* PtSeTe (P-3m1): rev-vdW-DF2 cell parameter a 3.941 Å, c lattice constant 10.19 Å, crystallographic density Dx 9.732 g/cc, average distance from each atom to its closest neighbor 2.625 Å, mean interlayer distance 10.19 Å
* InN (P42/mnm): PET-MAD-S 1.6 (machine-learned potential) G_Hill 45.91 GPa, modulus of elasticity (Hill average) 123.2 GPa, C11 162.2 GPa, C12 104.1 GPa, C13 104.5 GPa, C33 239.8 GPa
* As7In8Sb (P-4m2): r2SCAN cell parameter a 8.720 Å, c lattice constant 6.168 Å
* CaCu3S3 (R-3), Ba-on-Ca substitution, substitution level 1/8: HISS DOS within ~0.4 eV of EF 0.443 states/eV per atom